Calculated properties

Calculations on orthorhombic AsGa4N3 (space group Pmm2) with HSE06 yield an average volume per atom of 13.7 Å³ per atom.